Computed values

the gas-phase insertion SiH(CH3)3 + GeH2 → CH3Si(CH3)2GeH3 | ωB97X-D3(BJ) | Si-H distance (broken bond, in the product) 3.27 Å | Si-H Mayer bond order (broken bond, in the product) 0.00 | Si-Ge distance (new bond in the product) 2.37 Å | Si-Ge Mayer bond order (new bond in the product) 0.96 | Ge-H distance (new bond in the product) 1.54 Å | Ge-H Mayer bond order (new bond in the product) 0.96
As dangling bond (backed by two Ga and one Al) with S in place of the As near the interface of Al2O3 on As-terminated GaAs(001), interface 2: GaAs(001)/Al2O3, lower GaAs face, As termination, 1.0 Å into GaAs | HSE (remark: one site in one model) | net spin moment (charge state +1) 1 μB | length of the S atom's shortest bond, to Ga (charge state +1) 2.277 Å | intrinsic atomic orbital (IAO) charge of the S atom (charge state +1) -0.36 e | largest Hirshfeld spin of one atom, on As (charge state +1) 0.73 μB
gaseous NbF4Cl, name: chlorotetrafluoroniobium | binary-encounter-Bethe (BEB) theory on G0W0 levels//ωB97X-D3(BJ) (remark: not checked against measurements) | total electron-impact ionization cross section at 200 eV 10.1 Å² | total electron-impact ionization cross section at 500 eV 6.50 Å² | total electron-impact ionization cross section at 1000 eV 4.10 Å²
ZnO:Ta (P6_3mc, N_Ta = 5.9×10²⁰ cm⁻³, substitutional on 1.39% of the Zn sublattice), ordered neutral dopants, r2SCAN lattice parameters of the pristine host, site symmetry 3m, spin-orbit coupling neglected | r²SCAN (remark: not checked against measurements; another form is close in energy, and other methods may prefer it; the conduction band edge is ill-defined) | shift on doping of the lowest level into which the conduction band edge splits -0.371 eV | spectral weight of the lowest level into which the conduction band edge splits 56 % | shift on doping of the second-lowest level into which the conduction band edge splits 0.565 eV | spectral weight of the second-lowest level into which the conduction band edge splits 40 %
bare Ir(111) slab, O atom (in CH2O; bonded to C, and to 2 Ir of the surface) of the adsorbed product of the step OMe* → H2C=O* + H* (earlier: OMe is adsorbed alone), θ = 0.98 nm⁻² | r2SCAN+rVV10 (remark: the product may have lower forms) | bond length O-C 1.42 Å | bond length O-Ir (to the surface) 2.16 Å | height above the adsorbate-free surface's top heavy atom 1.7 Å
Si30B8O72 model of borosilicate glass with four B for every 15 Si, one He atom | r2SCAN+rVV10 (remark: not checked against measurements; the glass is a bond-switching model) | barrier to permeation (highest point of the easiest path through the glass, relative to the free gas, median over 5 cells) 0.20 eV | barrier to permeation with zero-point energy (highest point of the easiest path through the glass, relative to the free gas, median over 5 cells) 0.24 eV | barrier to diffusion (highest point of the easiest path through the glass, relative to the lowest site, median over 5 cells) 0.24 eV | barrier to diffusion with zero-point energy (highest point of the easiest path through the glass, relative to the lowest site, median over 5 cells) 0.27 eV
interstitial hydrogen in amorphous indium silicon oxide (In:Si = 5:1) | HSE06 (relaxed in HSE06) (remark: a learned potential made the glass; the activation energy is too high, to judge by measurements on In-Ga-Zn oxides) | standard deviation over samples of the long-range migration barrier from the deepest site (charge +1) 0.19 eV
bare W(110), surface W atom (bonded to 10 W, and to Si of the adsorbate; 0.1 Å above the adsorbate-free surface's top heavy atom) beside the adsorbed product of the step SiH3(NiPr2) → SiH3* + NiPr2*, coverage 0.88 per nm² | PBEsol ΔSCF on r2SCAN+rVV10 geometries (remark: its lab check passed, but had no case like this; the product may have lower forms) | core-level W 4f7/2 binding energy (from the Fermi level, calibrated to one measured line) 31.09 eV | core-level W 4f7/2 binding-energy shift (relative to the substrate's own line) -0.30 eV
reaction ScCp2Cl* + SiH3* → ScCp2* + SiH3Cl* on Sc/Si-terminated ScSi(010) (axes c < a < b) | RPBE//rev-vdW-DF2 | activation barrier from the separately adsorbed reactants 1.64 eV
diamond (carbon), Mg_C–N_C complex, lowest-energy structure taken separately for each charge | HSE | change in formation energy at a hydrostatic volume change of -1.5% (charge -1, Fermi level at the valence band top) 445 meV | change in formation energy at a hydrostatic volume change of +1.5% (charge -1, Fermi level at the valence band top) -438 meV | change in formation energy at -2% biaxial strain in the (001) plane in the most favourable orientation (charge -1, Fermi level at the valence band top) 872 meV | change in formation energy at +2% biaxial strain in the (001) plane in the most favourable orientation (charge -1, Fermi level at the valence band top) -1306 meV | change in formation energy at -1% strain under uniaxial stress along [110] in the most favourable orientation (charge -1, Fermi level at the valence band top) 196 meV | change in formation energy at +1% strain under uniaxial stress along [110] in the most favourable orientation (charge -1, Fermi level at the valence band top) -328 meV
amorphous In-Ga-Zn oxide (In:Ga:Zn = 10:1:1), In atom (bonded to 5 O; 3.13 Å from the defect) at interstitial H (charge -1; as H on metal; nearest metals Zn at 1.9 Å, Ga at 2.0 Å, In at 2.1 Å, In at 3.1 Å and In at 3.1 Å) | r²SCAN (remark: not checked against measurements; a learned potential made the glass; usually not the lowest form at this charge; without the cell's charged background, about 0.2 eV higher per unit of positive charge; with the core hole its sign may differ) | initial-state In 1s binding-energy shift (relative to its element's mean in the defect-free film) 0.14 eV | initial-state In 1s binding-energy shift (relative to the same atom without the defect) -0.04 eV
AgInP2Se6 monolayer, CuInP2S6 structure type, high-symmetry nonpolar form, at the FE lattice parameters | GGA-PBEsol (remark: not checked against measurements; it has no polar well) | energy relative to the polar form 0.0 meV per 10-atom cell